First-principles data

At the DFT (r2SCAN) level, intermetallic MnCu7 in Fm-3m shows a largest spin moment within a sphere of 3.89 μB.

According to DFT (r2SCAN), intermetallic La2RuAg in P4/mmm has a states at the Fermi level of 0.69 per eV per atom.